Simulation summary

| compound | case | functional | remark | QCC C_Q for In-115 [MHz] |
|---|---|---|---|---|
| a-InGaZnO4 (cooling rate 270 K/ps) | In atom (bonded to 5 O and 1 H; to 6 O without the defect; 2.08 Å from the defect) at an O vacancy holding two H (charge 0; as two H on metals; the missing O was bonded to 2 In and 2 Zn; nearest metals Zn at 1.8 Å, Zn at 2.0 Å, In at 2.2 Å, Ga at 3.4 Å and Ga at 3.5 Å) | LAK on r2SCAN geometries | such values missed their lab check, which had only other elements; a learned potential made the glass; includes a lasting rearrangement of the glass | 228 |